- Fe₃Pd₄Al₈ (space group No. 139): r2SCAN magnetic moment 0.10 μB/atom
- GaV3Mo16S32 (space group P-43m): r2SCAN largest atomic moment 1.71 μB, magnetisation 0.12 T, lead of parallel spins over the best other order 9 meV per magnetic atom
- Mn₂ScWO₆ (space group No. 1): r²SCAN+U bulk modulus 180 GPa
- MgSiTeO5 (space group Cmcm): r²SCAN+rVV10 volume 12.9 Å³/atom